Simulation summary

| formula | space group | method | optimally tuned αSR [%] | Wannier spread Ω of the orbital used for tuning [Å²] |
|---|---|---|---|---|
| tetragonal ordered Hg₀.₄Cd₀.₆Se₀.₂S₀.₈ | I4̄m2 | an optimally tuned hybrid (PBE-based) | 33.0 | 2.71 |
| MgZnO2 | I41/amd | an optimally tuned hybrid (PBE-based) | 28.7 | 0.88 |
| orthorhombic potassium copper arsenide K₂CuAs | Cmcm | an optimally tuned hybrid (PBE-based) | 30.3 | 3.70 |
| orthorhombic cesium copper hafnium selenide CsCuHfSe₃ | Cmcm | an optimally tuned hybrid (PBE-based) | 31.9 | 2.93 |
| LiAgP2S6 | C2/m | an optimally tuned hybrid (PBE-based) | 35.0 | 1.97 |
| 2H-tungsten disulfide | P6₃/mmc | an optimally tuned hybrid (PBE-based) | 8.0 | 4.07 |
| orthorhombic AsS₃Tl | Immm | an optimally tuned hybrid (PBE-based) | 25.8 | 2.63 |
| tetragonal ordered Ga₀.₅Al₀.₅N | I4̄2d | an optimally tuned hybrid (PBE-based) | 25.8 | 1.37 |
| tetragonal copper beryllium gallium telluride CuBe₂GaTe₄ | I4̄2m | an optimally tuned hybrid (PBE-based) | 30.6 | 6.51 |
| orthorhombic silver beryllium aluminum telluride AgBe₂AlTe₄ | Pmn2₁ | an optimally tuned hybrid (PBE-based) | 33.1 | 3.24 |
| monoclinic Ge₂Li₄S₄Te₃Zn | C2 | an optimally tuned hybrid (PBE-based) | 33.9 | 2.91 |
| triclinic AuBi₄O₂₈RhSn₆Y₄ | P1 | an optimally tuned hybrid (PBE-based) | 14.8 | 1.06 |